DFT results

Formula  System  Theory  Remark  Result
intermediate in the aqueous oxidation of the Si-Si bond of Si(SiH3)(OH)2-SiH3 (a cluster model of silicon) by H2O2 with HCl  3 further explicit waters, etchant at 1 mol/L, its parts already together, multistep oxidation; at this point: adduct  B3LYP-D4/C-PCM  -  interatomic distance r(Si-Si) for the bond to the departing group 2.352 angstrom
head-to-tail 90° domain wall on the (011) plane in Pca21 Hf₀.₇₅Zr₀.₂₅O₂  a twin that exchanges b and c, by the operation (-a,c,b), cations ordered with one Zr in each 12-atom cell  HSE06 on r2SCAN+rVV10 geometries  not checked against measurements  DW energy 586.2 mJ/m²; barrier for the whole wall to move one step, with oxygen staying in its cation tetrahedron 85.8 mJ/m²
V_O in a-In-Ga-Zn-O (In:Ga:Zn = 2:1:2)  sample #7, 161 atoms  DD-PBE0 + transition-state theory with r2SCAN prefactors  a learned potential made the glass; not checked against measurements; the highest saddle's energy is only estimated  activation energy E_a for diffusion of the defect with charge +2 between 100 and 400 °C 1.40 eV; log10 of the pre-exponential factor of the diffusion coefficient in cm²/s, q = +2, from 100 to 400 °C -0.5
clean ruthenium (0001) surface  ordered monolayer of the carboxylic acid C12H24O3 (R-COOH → RCOO* + ½ H2, R = 11-hydroxyundecyl), surface density 3.97 molecules per nm², 1 in each cell  BEEF-vdW on rev-vdW-DF2 geometries  not checked against measurements  SAM formation energy per molecule vs the unfunctionalized surface and gas-phase precursor (negative if exothermic) -1.66 eV; WF of the uncoated surface 5.23 eV